Simulation summary

Ta2ScSr3O9 (No. 164), barium-on-strontium substitution (site 2 of 2), 1 in 6 by N12 (remark: doubtful: it includes the strain energy of another functional's geometry) => substitution energy E_sub -0.2 eV
PtSn2S2Se4 (No. 156), phosphorus-on-sulfur substitution (next to 3 Pt), 1 in 8 by r²SCAN+rVV10 => substitution energy E_sub 0.8 eV